Computed values

HSE06 run on tetragonal ordered W1.5Mo0.5Cr (P4/mmm), (110) slab, d_slab = 8.6 Å finished: work function φ = 4.89 eV
r2SCAN+SOC run on cubic RhZn (Pm-3m), (110) slab, d_slab = 10.5 Å finished: work function φ = 4.87 eV
HSE06 run on tetragonal FeRh3Sc4 (I4/mmm), (100) slab, d_slab = 11.2 Å (remark: doubtful) finished: work function φ = 4.13 eV
optB88-vdW run on AlAs2Zr6, film, in (10-10) orientation,, roughly 13 angstroms thick, using the ordered phase's crystallographic axes, outermost zirconium atoms replaced by hafnium finished: work function φ = 3.83 eV
r2SCAN run on cubic CHf2Ru6 (Fm-3m), (111) slab, d_slab = 13.7 Å finished: work function φ = 4.70 eV
r2SCAN+SOC run on tetragonal CuPt (I4_1/amd), (001) slab, d_slab = 3.8 Å finished: work function φ = 5.25 eV
HSE06 run on monoclinic Co2Ge2La2N (C2/m), (010) slab, d_slab = 3.9 Å finished: work function φ = 3.58 eV
PBEsol run on tetragonal NbV4W5 (P4/mmm), (110) slab, d_slab = 8.7 Å finished: work function φ = 4.83 eV
HSE06 run on La3Pt2Ge4 (C2/m), (010) surface, 4.3 Å film finished: work function φ = 3.97 eV
r2SCAN run on trigonal MgNi2Si2Y (P-3m1), (11-20) slab, d_slab = 4.0 Å finished: work function φ = 3.93 eV
AM05 run on tetragonal MoNi8 (I4/mmm), (100) slab, d_slab = 3.7 Å finished: work function φ = 4.38 eV
r2SCAN+rVV10 run on tetragonal CrN5Nb4 (I4/m), (001) slab, d_slab = 8.6 Å finished: work function φ = 3.06 eV
LDA run on MgLu2Ge2 (P4/mbm), (100) surface, 14.1 Å film finished: work function φ = 3.47 eV
r2SCAN run on rhombohedral CuNi (R-3m), (10-11) slab, d_slab = 6.4 Å finished: work function φ = 4.62 eV
PBEsol run on orthorhombic Al2Ir2NiZnZr3 (Amm2), (010) slab, d_slab = 6.1 Å finished: work function φ = 3.83 eV
r2SCAN run on hexagonal AlGeN2Ti4 (P-6m2), (11-20) slab, d_slab = 7.4 Å finished: work function φ = 3.45 eV